crystal	system	functional	remark	bond dissociation energy D_0 [eV]
reaction SiH(NH2)3(g) → SiH(NH2)2(g) + NH2(g)	-	ωB97M-V//ωB97X-D3(BJ)	not checked against measurements	4.79
gas-phase dissociation n-Si4H10 → Si2H5 + Si2H5	parent molecule: tetrasilane	ωB97M-V//ωB97X-D3(BJ)	not checked against measurements	3.18